Computed values

compound, space group, system, functional, result
V₁₂Mo₃C₁₄, "P6₃/mcm, no. 193", -, DFT-r2SCAN, ρ_calc 6.38 g/cm3; cohesive energy 6.70 eV per atom; DOS at the Fermi level 0.344 per eV per atom
FeIn4Si5, P3m1, -, DFT-r2SCAN, average volume per atom 20.9 A^3/atom
CrHf₇N₄, "Pm, no. 6", -, DFT-PBEsol, formation energy from the elements -1.19 eV per atom
ZnAl2SiO6, P21/c, -, DFT-r2SCAN, calculated direct band gap 4.45 eV
Ga₂SbAs, "Pna2₁, no. 33", -, r2SCAN+rVV10, modulus of rigidity 40 GPa; elastic modulus 100 GPa
Ti₄CoNi, "F4̄3m, no. 216", "double counting: fixed, bands: r2scan, kelvin: 600", "r2SCAN+DMFT at 600 K with a fixed double counting, paramagnetic", energy gap from paramagnetic DMFT 0.0 eV; DMFT mass enhancement 1/Z 1.20; Sommerfeld coefficient γ per formula unit from DMFT 23.7 mJ/(mol K²); largest persistent on-site moment along one axis in the paramagnetic DMFT solution 0.20 μ_B; largest DMFT instantaneous on-site magnetic moment (z component) 1.61 μ_B
LiAlGeSe₄, "I4̄, no. 82", -, HSEsol, formation energy from the elements -0.83 eV per atom
Cu₂CoSbO₅, "C2/m, no. 12", -, r2SCAN+U+rVV10, formation energy from the elements -1.08 eV per atom
CoNi, P-3m1, -, DFT-r2SCAN, average volume per atom 10.6 A^3/atom
Sr₅Ga₃TiNb₃O₁₈, "P3, no. 143", -, DFT-r2SCAN, ρ_calc 5.67 g/cm3; E_hull (compound itself excluded from the hull) 63 meV/atom; cohesive energy 5.98 eV per atom
NbMn₂C₂, "R3̄m, no. 166", -, DFT-r2SCAN, maximum local magnetic moment 2.39 μ_B; magnetisation μ_0M 1.03 T; magnitude of the spin polarisation P at the Fermi energy 12 %; ferromagnetic stabilization energy relative to the lowest competing magnetic order 46 meV per magnetic atom
Mg₂O, "Fd3̄m, no. 227", -, DFT-r2SCAN, formation energy from the elements -1.70 eV per atom